First-principles data

According to DFT (r2SCAN), Y₆AuZn₅ (#65) has a field gradient Vzz (Au) of 3.22 ×10²¹ V/m², a field gradient's asymmetry (Au) of 0.37, a quadrupole coupling size (Au) of 42.6 MHz and a highest NQR line (Au) of 21.8 MHz.
At the r2SCAN+rVV10 level, the cubic InAs (110)/orthorhombic LaYO₃ (001) interface shows an interface dipole of 1.06 eV.
At the HSE06 with spin–orbit coupling level, positive charge carriers (holes) in rubidium tetrabromoaurate(III) (#14) shows a Seebeck coefficient at 600 K (doping 1e+18 per cm³) of 796 μV/K, a Seebeck coefficient at 600 K (doping 1e+19 per cm³) of 597 μV/K, a Seebeck coefficient at 600 K (doping 1e+20 per cm³) of 399 μV/K and a Seebeck coefficient at 600 K (doping 1e+21 per cm³) of 204 μV/K.
At the DFT (r2SCAN) level, Na2CrPuS4 (P2/m) shows a mean Bader charge (Na) of 0.86 e, a mean Bader charge (Cr) of 1.41 e, a mean Bader charge (Pu) of 1.80 e and a mean Bader charge (S) of -1.23 e.
According to hybrid DFT (HSE06), a substitutionally disordered alloy of SnSe₀.₅Te₀.₅ (#62) has a calculated gap bowing of 0.14 eV.
According to r2SCAN+rVV10, the 189Os Mössbauer spectrum of OsI2F6 (P-1) has a quadrupole coupling (Os) of 2.84 mm/s, a field gradient Vzz (Os) of 3.99 ×10²¹ V/m² and a field gradient's asymmetry (Os) of 0.73.
According to r2SCAN+rVV10, Rb₄UPu₃S₈ (#166) has an electrons per atom (filled shells, Pu 5f) of 5.3, a band centre from the valence band top (filled shells, Pu 5f) of -1.05 eV, an electrons per atom (filled shells, S 3p) of 4.7 and a band centre from the valence band top (filled shells, S 3p) of -3.43 eV.
At the DFT (r2SCAN) level, Na₄LiOsO₆ (#12) shows a quadrupole coupling size (Os) of 205 MHz and a highest NQR line (Os) of 108 MHz.